formula, space group, method, result
(SBr3)(SO3Cl), P-1, r2SCAN+D4, ρ_calc 2.91 g/cc; energy relative to the most stable decomposition products 35 meV per atom
AgMn2FeSe4, Pmn21, DFT-r2SCAN, cell volume per atom 24.5 Å3/atom